DFT results

When gaseous SiFClBrI (name: bromochlorofluoroiodosilane) is calculated with ωB97M-V//ωB97X-D3(BJ), the I 5p character of the orbital vacated on vertical ionization is 85 %, the Br 4p character of the orbital vacated on vertical ionization is 11 % and the root-mean-square radius of the orbital emptied on vertical ionisation is 1.9 Å.
We ran ωB97M-V//ωB97X-D3(BJ) on gaseous GaFI2 (name: fluorodiiodogallium) and found that its I 5p character of the orbital vacated on vertical ionization is 98 % and its root-mean-square radius of the orbital emptied on vertical ionisation is 2.2 Å.
When gaseous PbI2 (name: lead diiodide) is calculated with ωB97M-V//ωB97X-D3(BJ), the I 5p character of the orbital vacated on vertical ionization is 88 %, the Pb 6s character of the orbital vacated on vertical ionization is 5 %, the Pb 6p character of the orbital vacated on vertical ionization is 5 % and the root-mean-square radius of the orbital emptied on vertical ionisation is 2.3 Å.
When gaseous ReI2 (name: rhenium diiodide) is calculated with ωB97M-V//ωB97X-D3(BJ), the I 5p character of the orbital vacated on vertical ionization is 69 %, the Re 5d character of the orbital vacated on vertical ionization is 30 % and the root-mean-square radius of the orbital emptied on vertical ionisation is 2.6 Å.